Computed values

Mg₂CuGa₈ (Cmmm), Zn substituting for Ga (ZnGa) (site 2 of 3), 1 in 24 by DFT-PBEsol -> substitution energy 0.05 eV
ZrPd2Au (I4/mmm) by PET-MAD-S 1.6 (machine-learned potential) -> lowest optical phonon at the zone centre (negative if imaginary) 111.0 cm⁻¹
ZrNbMoN3 (P-3m1), In substituting for Mo, 1 in 8 by PET-MAD-S 1.6 (machine-learned potential) -> substitution energy 1.89 eV
Fe₂Te (P3̄m1), atomically thin sheet, 1 layer by rVV10 -> formation energy 0.14 eV/atom
Sc₄C₂Bi (R3̄m) by vdW-DF-C09 -> density of states within about 0.4 eV of the Fermi level 0.614 states/eV per atom
Ti₃Ir₂In₃ (P6̄2m) by PET-MAD-S 1.6 (machine-learned potential) (remark: without LO-TO splitting) -> highest zone-center phonon 335 cm-1
ZrCu₂Zn (Fm3̄m), (110) face, 8.7 Å film by MS1 (remark: doubtful: it includes the strain energy of another functional's geometry) -> surface energy 1.77 J/m2
ceria (CeO2) (Fm-3m), (111) surface, 12.5 Å film by r²SCAN-L (remark: doubtful: it includes the strain energy of another functional's geometry) -> surface energy 0.78 J/m2 [observed: CeO2 (Fm-3m): mean surface energy = 1.16 J/m² (surface enthalpy, anhydrous surface, averaged over facets, calorimetry on nanoparticles)]
InCrBF₆ (P1), Cu substituting for Cr (CuCr), 1 in 4 by DFT-r2SCAN -> net spin moment of the cell 11 μB, largest spin moment on one atom 3.158 μB
Fe2Ge (P-62m), (10-10) surface, 5.7 Å film by DFT-r2SCAN -> mean distance to the nearest neighbour 2.474 Å, distance between the film's outermost nuclei 4.199 Å, shortest distance between two atoms 2.403 Å
TiMnSb (P4/nmm), (001) face, 6.0 Å film by r²SCAN+rVV10 -> calculated band gap 0.00 eV
Sc3Pd2Zn3 (P-62m) by MACE-MPA-0 (machine-learned potential) (remark: without LO-TO splitting) -> highest zone-center phonon 219 cm-1
VMnRuCo (F4̄3m), (110) face, 8.2 Å film by TM (remark: doubtful: it includes the strain energy of another functional's geometry) -> surface energy 2.97 J/m2
Co₄Fe₄Pd₃PtNi₄ (C2/m) by DFT-r2SCAN -> magnetic moment 1.53 μB/atom
Ac2SiBr2, neutral Br vacancy in a sheet, 35-atom cell, from the pure elements by DFT-PBEsol (remark: doubtful) -> formation energy 3.34 eV
TiCu2Al (Fm-3m), Zr substituting for Ti, 1 in 8 by DFT (LDA) -> density of states within about 0.4 eV of the Fermi level 0.439 states/eV per atom
SnBiSe₃ (P2₁/m) by DFT (LDA) (remark: doubtful: it includes the strain energy of another functional's geometry) -> formation energy -0.30 eV/atom
Nb₂VS₆ (P3̄1m) by PBEsol+DMFT -> largest lasting moment of a d shell in the paramagnet 1.330 μB, largest instantaneous moment of a d shell 2.138 μB, mass enhancement of the quasiparticles 2.094
ordered Sn₀.₂₅Ge₁.₇₅Te (Cm) by DFT-HSE06 (remark: doubtful: it includes the strain energy of another functional's geometry) -> energy of mixing from Sn2Te and Ge2Te in the Cmcm structure 25.10 meV/atom
Ca₂Mg₃La (P4/mmm), (101) face, 11.1 Å film by DFT-HSE06 -> density of states within about 0.2 eV of the Fermi level 0.855 states/eV per atom
Mg2NiBr6 (C2/m) by PET-OMat-S+D3(BJ) (machine-learned potential) -> shear modulus (Hill average) 14.57 GPa, Young's modulus (Hill average) 36.75 GPa, Poisson's ratio (Hill average) 0.262
Cd₄AsSe₂I (I4̄2m), neutral I on the As site (IAs), 32-atom cell, from the pure elements by DFT-PBEsol -> formation energy 1.02 eV
stannite Cu₂HgSiTe₄, (100) face, 15.2 Å film by DFT-r2SCAN -> electron affinity 4.78 eV
SrAu₈Ag₃ (Cm) by DFT-r2SCAN -> lattice constant a 9.557 Å, lattice constant b 5.511 Å, lattice constant c 9.632 Å
NbMoN (P4/nmm), (100) face, 10.8 Å film by HISS -> work function 3.75 eV
PtAg3 (Pm-3m), Ga substituting for Ag, 1 in 24 by DFT-r2SCAN -> substitution energy -1.08 eV
Y2Sc2GaN5 (R3m), Pb substituting for Sc (site 2 of 2), 1 in 6 by DFT-r2SCAN -> substitution energy 7.13 eV
Zr₆AlAs₂ (P6̄2m), (101̄0) face, 19.0 Å film by DFT-PBEsol -> surface energy 1.83 J/m2
ZnSe (P4₂/mnm), (001) face, 12.0 Å film by HSEsol -> calculated band gap 2.82 eV [observed: bulk ZnSe (F-43m): band gap = 2.8 eV (bulk)]
Zn6Se5Te (Cm), neutral Zn vacancy (site 5 of 6), 36-atom cell by DFT-r2SCAN -> mean outward shift of the defect site's first shell of neighbours -0.061 Å, largest shift of a host atom 0.119 Å
Y3Cu2Al (P4/mmm), (110) surface, 7.3 Å film by DFT-r2SCAN -> density of states within about 0.2 eV of the Fermi level 0.886 states/eV per atom
Na2CdSiSe4 (I-42m), (001) surface, 9.9 Å film by DFT-r2SCAN -> ionization potential 5.77 eV